r2SCAN+rVV10//rev-vdW-DF2 run on the reaction RhCp(CO)2* → Rh(cyclo[CCHCHCHCH])(CO)2* + H* on Rh(111) precovered with 1.3 (Cp) per nm², 1.57 nm² cell (remark: the same calculation in rev-vdW-DF2 missed its lab check on clean surfaces' barriers; the barrier may be too high, as the path starts above the reactants' lowest state; the slab's lower magnetic state isn't used) finished: energy of the transition state relative to the gas-phase reactant = -3.16 eV
optB88-vdW//rev-vdW-DF2 run on surface reaction H2(ad) → 2 H(ad) on Mo(321) with coadsorbed SiCl (5.4 nm⁻²), A = 1.11 nm² (remark: the same calculation in rev-vdW-DF2 missed its lab check on clean surfaces' barriers; the layer is metastable) finished: energy of the transition state relative to the gas-phase reactant = -0.15 eV, energy of the transition state less that on the clean surface, both relative to the gas = 0.21 eV